DFT results

| Crystal | Space group | System | Functional | Quadrupole coupling eQVzz/h of ⁶⁹Ga [MHz] | Net spin on the atom (in its Voronoi cell) [electrons] |
|---|---|---|---|---|---|
| wurtzite GaN | P6<sub>3</sub>mc | Cd on the Ga site neighboring Zn on the Ga site, charge 0, spin 1, about C1 symmetry, nucleus: Ga with 4 N at 1.94 to 1.95 Å, 4.77 Å from the atom with the most spin | PBEsol on HSE06 geometries | 6.99 | 0.000 |